1. LaZr4Zn5 in P4/mmm: r2SCAN meta-GGA reflectance (450 nm) 56 %, reflectance (550 nm) 58 %, reflectance (633 nm) 54 %, reflectance (650 nm) 54 %
2. Hf4CuGaC2 in P-6m2: r2SCAN meta-GGA reflectance (450 nm) 43 %, reflectance (550 nm) 36 %, reflectance (633 nm) 51 %, reflectance (650 nm) 50 %
3. Y2ZnGa3 in Fmmm: r2SCAN meta-GGA reflectance (450 nm) 49 %, reflectance (550 nm) 44 %, reflectance (633 nm) 45 %, reflectance (650 nm) 47 %
4. Pa3Be2Si4 in C2/m: r2SCAN meta-GGA reflectance (450 nm) 52 %, reflectance (550 nm) 43 %, reflectance (633 nm) 43 %, reflectance (650 nm) 44 %